Calculated properties

* Ba$_7$Ru$_4$O$_{15}$Cl$_2$ in R-3m, No. 166: r²SCAN CIELAB lightness L* 45, color coordinate a* -5, CIELAB b* (+ yellow, − blue) -5, CIE 1976 a,b chroma 7
* Cu$_6$Zn$_6$In in Immm, No. 71: r²SCAN CIELAB lightness L* 92, color coordinate a* 0.00, CIELAB b* (+ yellow, − blue) 3, CIE 1976 a,b chroma 3
* Cu$_3$Zn$_2$ in C2/m, No. 12: r²SCAN CIELAB lightness L* 91, color coordinate a* 7, CIELAB b* (+ yellow, − blue) 31, CIE 1976 a,b chroma 31
* Sc6P3TeS2 in C2/m: r²SCAN CIELAB lightness L* 60, color coordinate a* 0.00, CIELAB b* (+ yellow, − blue) -5, CIE 1976 a,b chroma 5
* NbPd$_4$Pt$_4$ in I4/mmm, No. 139: r²SCAN CIELAB lightness L* 84, color coordinate a* 0.00, CIELAB b* (+ yellow, − blue) -2, CIE 1976 a,b chroma 2
* YRuIn$_3$ in Pm-3m, No. 221: r²SCAN CIELAB lightness L* 78, color coordinate a* 0.00, CIELAB b* (+ yellow, − blue) 10, CIE 1976 a,b chroma 10
* ZrPtAuZn in F-43m, No. 216: r²SCAN CIELAB lightness L* 71, color coordinate a* -2, CIELAB b* (+ yellow, − blue) 8, CIE 1976 a,b chroma 9
* Y2PdZn7 in P-4m2: r²SCAN CIELAB lightness L* 84, color coordinate a* 1, CIELAB b* (+ yellow, − blue) 24, CIE 1976 a,b chroma 24
* K$_2$Tl$_2$Te$_2$S in C2/m, No. 12: r²SCAN+rVV10 CIELAB lightness L* 65, color coordinate a* 16, CIELAB b* (+ yellow, − blue) 14, CIE 1976 a,b chroma 21
* TaPd$_5$Al in P4/mmm, No. 123: r²SCAN CIELAB lightness L* 82, color coordinate a* -3, CIELAB b* (+ yellow, − blue) -4, CIE 1976 a,b chroma 5
* MoMn$_4$Ru in F-43m, No. 216: r²SCAN CIELAB lightness L* 81, color coordinate a* 1, CIELAB b* (+ yellow, − blue) -2, CIE 1976 a,b chroma 2
* Hf$_2$WRu$_5$B$_2$ in P4/mbm, No. 127: r²SCAN CIELAB lightness L* 80, color coordinate a* 2, CIELAB b* (+ yellow, − blue) 1, CIE 1976 a,b chroma 2
* Mo$_2$MnSnN in P4/mmm, No. 123: r²SCAN CIELAB lightness L* 80, color coordinate a* 0.00, CIELAB b* (+ yellow, − blue) 5, CIE 1976 a,b chroma 5
* HfRhPdCu in Pmmm, No. 47: r²SCAN CIELAB lightness L* 82, color coordinate a* -2, CIELAB b* (+ yellow, − blue) -2, CIE 1976 a,b chroma 3
* Zr4Bi2Sb in I-42d: r²SCAN CIELAB lightness L* 72, color coordinate a* 0.00, CIELAB b* (+ yellow, − blue) 3, CIE 1976 a,b chroma 3
* NdAu2In in Fm-3m: r²SCAN CIELAB lightness L* 86, color coordinate a* -1, CIELAB b* (+ yellow, − blue) 23, CIE 1976 a,b chroma 23